{"compound": "La₂Ag₄Zn₃In", "space_group": "Amm2", "method": "r²SCAN", "remark": "doubtful: the cell and its end members may not have kept one structure", "energy of mixing from LaAg2Zn2 and LaAg2In2 in the I4/mmm structure [meV/atom]": 6.448}